B2 CoFe (Pm-3m), Re_Co, 1 in 16 / DFT (r2SCAN) / ΔE_sub 1.5 eV